parallel bilayer of CdI2-type PbCl2 sliding from AbC AbC to AbC BcA stacking, stacking order: bottom → top, anions: uppercase
functional: r2SCAN+rVV10
in-plane lattice constant held at the single-layer value: 4.302 angstrom

bilayer of GaSe-type GaInSe2 (Se-Ga-In-Se from the bottom) sliding from AbbA BaaB to AbbA CbbC stacking, stacking order: bottom → top, anions: uppercase
functional: LDA
remark: not checked against measurements
in-plane lattice constant held at the single-layer value: 3.823 angstrom
change in electrostatic potential difference across the slab (vacuum above minus vacuum below): -14.2 mV
switchable vertical polarization in 2D (half the absolute difference in areal dipole density between the two states): 0.063 pC/m
ΔE_slide from AbbA CbbC stacking: 17.73 meV per unit cell
sliding barrier per area (out of AbbA CbbC stacking): 1.401 meV/Å²
sliding barrier per unit cell out of AbbA BaaB stacking: 15.58 meV per unit cell

6-layer MoS2 slab with layer sequence AbA, CaC, BcB, CaC, AbA, BcB, listed from the bottom, stacking order: bottom → top, anions: uppercase
functional: LDA
remark: not checked against measurements
in-plane lattice constant held at the single-layer value: 3.120 angstrom
change in electrostatic potential from the bottom vacuum to the top vacuum: -83.2 mV
2D electric polarization along the upward surface normal: -0.737 pC/m

parallel bilayer of Sb2Te3 sliding from AbCaB CaBcA to AbCaB AbCaB stacking, stacking order: bottom → top, anions: uppercase
functional: LDA
remark: not checked against measurements
in-plane lattice constant held at the single-layer value: 4.208 angstrom
sliding barrier (out of AbCaB CaBcA stacking): 87.92 meV per unit cell
sliding barrier per area (out of AbCaB CaBcA stacking): 5.733 meV/Å²
sliding barrier (out of AbCaB AbCaB stacking): 12.34 meV per unit cell
peak interlayer shear stress (out of AbCaB CaBcA stacking): 1037 MPa

a bilayer of PtSSe (S-Pt-Se from the bottom) on PtSSe (Se-Pt-S from the bottom) sliding from AcB CbA to AcB AcB stacking, sites lettered from the bottom, anions in capitals
functional: LDA
remark: not checked against measurements
in-plane lattice constant held at the single-layer value: 3.596 angstrom
sliding barrier (out of AcB AcB stacking): 156.39 meV per unit cell
sliding barrier per area (out of AcB AcB stacking): 13.963 meV/Å²
sliding barrier (out of AcB CbA stacking): 3.01 meV per unit cell
peak interlayer shear stress (out of AcB AcB stacking): 3044 MPa

a parallel bilayer of GaSe-type AlSe on SnS2 sliding from AbC AbbA to AbC BccB stacking, sites lettered from the bottom, anions in capitals, strained to a common lattice
functional: rev-vdW-DF2
remark: not checked against measurements
lattice constant: 3.716 angstrom
change in electrostatic potential difference across the slab (vacuum above minus vacuum below): -20.5 mV
switchable vertical polarization in 2D (half the absolute difference in areal dipole density between the two states): 0.091 pC/m

bilayer of GaSe-type Ga2SSe (Se-Ga-Ga-S from the bottom) on SnS2 sliding from AbC AbbA to AbC BccB stacking, site order bottom to top, uppercase = anion, coherently strained layers
functional: optB86b-vdW
remark: not checked against measurements
lattice constant: 3.677 angstrom
change in electrostatic potential difference across the slab (vacuum above minus vacuum below): 4.5 mV
switchable vertical polarization in 2D (half the absolute difference in areal dipole density between the two states): 0.020 pC/m

PtSSe(Se-Pt-S)/HfS2 on sliding AbC AcB → AbC BaC, PtSSe on top and its atoms listed from the bottom, site order bottom to top, uppercase = anion, coherently strained layers
functional: optB86b-vdW
remark: not checked against measurements
lattice constant: 3.619 angstrom
change in electrostatic potential difference across the slab (vacuum above minus vacuum below): -105.6 mV
switchable vertical polarization in 2D (half the absolute difference in areal dipole density between the two states): 0.468 pC/m